{"formula": "BiSb3S6", "case": "freestanding sheet", "xc": "PBE+D3(BJ)", "electron affinity [eV]": 5.07}
{"formula": "BiAsS3", "case": "sheet, on the lattice of BiSbS3", "xc": "PBE+D3(BJ)", "electron affinity [eV]": 5.03}
{"formula": "HfPtSSe3", "case": "freestanding sheet", "xc": "DFT-PBE", "remark": "doubtful", "electron affinity [eV]": 4.82}
{"formula": "BiOI", "case": "sheet, +3% uniaxial strain along a shortest lattice vector", "xc": "DFT-PBE", "electron affinity [eV]": 4.97}
{"formula": "gallium monosulfide (GaS)", "case": "freestanding sheet", "xc": "r²SCAN+D4", "electron affinity [eV]": 3.41}
{"formula": "ZrTe2O8", "case": "freestanding sheet", "xc": "revPBE", "electron affinity [eV]": 6.28}
{"formula": "diantimony tritelluride (Sb2Te3)", "case": "freestanding sheet", "xc": "DFT-PBE", "electron affinity [eV]": 3.90}
{"formula": "Mo3Se5S", "case": "freestanding sheet, biaxially strained in plane by -0.75%", "xc": "r²SCAN+rVV10", "remark": "doubtful", "electron affinity [eV]": 4.05}
{"formula": "BiNbS2Se2", "case": "freestanding sheet, biaxially strained in plane by +1.5%", "xc": "DFT-PBE", "electron affinity [eV]": 5.21}
{"formula": "In4TeSe2S", "case": "freestanding sheet", "xc": "DFT-PBEsol", "remark": "doubtful", "electron affinity [eV]": 4.24}
{"formula": "Sn3MgO4", "case": "freestanding sheet, biaxially strained in plane by +0.75%", "xc": "DFT-PBEsol", "remark": "doubtful", "electron affinity [eV]": 2.18}
{"formula": "In2TaNbP4Br4", "case": "sheet", "xc": "DFT-r2SCAN", "remark": "doubtful", "electron affinity [eV]": 5.51}
{"formula": "ZrSSe", "case": "freestanding sheet, with the lattice vectors of PtSSe", "xc": "DFT-PBE", "remark": "doubtful", "electron affinity [eV]": 5.32}
{"formula": "MgGe2O3", "case": "freestanding sheet", "xc": "DFT (LDA)", "electron affinity [eV]": 2.46}
{"formula": "indium(II) sulfide (InS)", "case": "freestanding sheet, biaxially strained in plane by +0.5%", "xc": "DFT-r2SCAN", "electron affinity [eV]": 3.62}
{"formula": "HfSnS2Se2", "case": "freestanding sheet, uniaxially strained in-plane by +1.5%, normal to a shortest lattice vector", "xc": "DFT-HSE06", "remark": "doubtful", "electron affinity [eV]": 6.11}
{"formula": "In4SSe5", "case": "freestanding sheet", "xc": "DFT-PBEsol", "electron affinity [eV]": 5.77}
{"formula": "W2MoS3Se3", "case": "sheet, +2.4% uniaxial strain in its plane, at right angles to a shortest lattice vector, other dimensions held", "xc": "DFT-PBEsol", "remark": "doubtful", "electron affinity [eV]": 3.80}
{"formula": "Pb2SSe", "case": "freestanding sheet, uniaxially strained in-plane by +1%, normal to a shortest lattice vector", "xc": "DFT-PBE", "remark": "doubtful", "electron affinity [eV]": 3.01}
{"formula": "bismuth sulphide (Bi2S3)", "case": "freestanding sheet", "xc": "PBE+D4", "electron affinity [eV]": 4.57}
{"formula": "dibismuth tritelluride (Bi2Te3)", "case": "freestanding sheet", "xc": "DFT-PBEsol", "electron affinity [eV]": 4.23}
{"formula": "WMoSe4", "case": "freestanding sheet, +1.5% in-plane uniaxial strain perpendicular to the shortest lattice vector, other dimensions fixed", "xc": "HSE06@PBE", "electron affinity [eV]": 3.32}
{"formula": "stannic sulfide (SnS2)", "case": "freestanding sheet", "xc": "HSEsol", "electron affinity [eV]": 5.02}
{"formula": "Sb2Se2Te", "case": "freestanding sheet, uniaxially strained in-plane by +0.75%, normal to a shortest lattice vector", "xc": "DFT-r2SCAN", "electron affinity [eV]": 4.70}